Computed values

HfB2 (space group P6/mmm), Be on B's site by DFT (r2SCAN) (remark: not checked against measurements; may not be converged with the cell's size) → solution energy (against bulk Be and bulk B) 0.71 eV
NbC (niobium carbide) (space group Fm-3m), Be at the C position, element-rich limits at μi = μi(pure element) or where a vacancy formation energy reaches zero, other compounds neglected by optB86b-vdW on r2SCAN geometries (remark: not checked against measurements) → solution energy (Nb-rich, Be from bulk Be) 1.43 eV, solution energy (C-rich, Be from bulk Be) 1.56 eV
bare C54-TiSi2(001), P atom (bonded to 2 Si and 2 Ti of the surface) of reacted PCl3 (split into P (on Si and Ti) and 3 × Cl (on Ti)), coverage 0.64 per nm² by RPBE ΔSCF on r2SCAN+rVV10 geometries (remark: not checked against measurements; the thin slab distorts; the surface is metastable, as it has a lower form; other products may be lower) → core-level P 2p3/2 binding-energy shift (relative to P bonded to 3 Cl in gaseous PCl3, after adding the adsorbate-free surface's work function) -7.48 eV
clean monoclinic HfO2(001) surface, surface Hf atom (bonded to 4 O, and to Cl of the adsorbate; 0.8 Å below the adsorbate-free surface's top heavy atom) beside reacted Cl2 (split into Cl (on Hf) and Cl (on O)), coverage 0.95 × 10¹⁴ cm⁻² by r2SCAN+rVV10 (remark: the surface is metastable, as it has a lower form; other products may be lower) → shortest bond length Hf-O 1.91 Å, longest bond length Hf-O 2.17 Å, bond length Hf-Cl (to the adsorbate) 2.38 Å
amorphous In-Ga oxide (In:Ga = 2:1), O atom (neighbours Ga at 1.85 Å (which has 4 O), In at 2.19 Å (5 O), In at 2.20 Å (6 O), In at 2.39 Å (6 O); 2.52 Å from the defect) at an O vacancy (charge +2; the missing O was bonded to 3 In; nearest metals In at 1.8 Å, In at 2.1 Å, In at 2.5 Å, In at 3.3 Å and Ga at 3.3 Å), 1 eV broadening, energy scale calibrated to ZnO's measured peak by r2SCAN with a full core hole (remark: not checked against measurements; a learned potential made the glass; includes a lasting rearrangement of the glass) → peak cross-section of the O K-edge absorption (1st of 3 peaks) 1.30 Mb, peak cross-section of the O K-edge absorption (2nd of 3 peaks) 0.75 Mb, peak cross-section of the O K-edge absorption (3rd of 3 peaks) 0.62 Mb
reaction of HF2⁻ with SiF3-CH2NH2 in water that breaks the Si-C bond (cluster model of an as-made or post-plasma low-k film), extra explicit waters: 3, etchant: 1 M, mechanism: associative by ωB97M-V/C-PCM//B3LYP-D4 (remark: this method missed its lab check) → Gibbs energy barrier at 25 °C (largest rise from the reactants or any minimum reached first) 122.0 kJ/mol, log10 of the Eyring rate per bond in s⁻¹ (25 °C, 1 mol/L of etchant) -8.6
amorphous oxide of Ga and Zn in the atomic ratio 1:5, O atom (bonded to 4 Zn; 3.05 Å from the defect) at an O vacancy with one H 2.5 Å away (charge -1; as H on metal; the missing O was bonded to 1 Ga and 3 Zn; the metals nearest to the vacant site are Ga at 1.6 Å, Zn at 1.6 Å, Zn at 1.7 Å, Zn at 2.5 Å and Ga at 3.2 Å) by DFT (r2SCAN) (remark: such values missed their lab check; a learned potential made the glass; metals trap two of the electrons, and in HSE06 such forms are almost never as stable as charge +1) → quadrupole coupling C_Q of ¹⁷O -1.38 MHz, field-gradient asymmetry η 0.88
amorphous oxide of In and Zn in the atomic ratio 1:5, O atom (neighbours Zn at 1.91 Å (which has 4 O), In at 2.11 Å (5 O), In at 2.14 Å (5 O); 2.6 Å from the defect) at an O vacancy holding two H (charge 0; as two H on metals; the missing O was bonded to 4 Zn; nearest metals Zn at 1.7 Å, Zn at 2.0 Å, Zn at 2.1 Å, Zn at 2.6 Å and In at 3.1 Å) by LAK on r2SCAN geometries (remark: such values missed their lab check; a learned potential made the glass) → quadrupole coupling C_Q of ¹⁷O 3.40 MHz, field-gradient asymmetry η 0.47